- baddeleyite (zirconia), C at the O position complexed with the H interstitial, charge 0, spin 1/2, on the O site with 3 Zr at a mean 2.09 Å, about C1 symmetry, nucleus: Zr with 6 O at 2.04 to 2.29 Å and 1 C at 2.33 Å, 2.33 Å from the atom with the most spin: PBEsol on HSE06 geometries (remark: this charge is never the stable one) ⁹¹Zr nuclear quadrupole coupling constant (NQCC) -22.5 MHz, N↑ − N↓ in the atom's Voronoi cell 0.045 electrons